Simulation summary

[r2SCAN+U shifted to the HSE06 gap] Ca2CoScO6 (P21/c, no. 14): n∞ = 2.75, electronic contribution to the dielectric constant = 7.55, n at 589 nm = 3.87, birefringence Δn at long wavelengths = 0.038, birefringence at 589 nm = 0.194, threshold energy for direct absorption of 1 per micrometer = 1.87 eV
[r2SCAN shifted to the HSE06 gap] BiRhTe (P213, no. 198): n∞ = 5.49, electronic contribution to the dielectric constant = 30.2, n at 589 nm = 4.35, threshold energy for direct absorption of 1 per micrometer = 0.62 eV, theoretical absorption edge offset above Eg = 0.24 eV, threshold energy for direct absorption of 10 per micrometer = 0.87 eV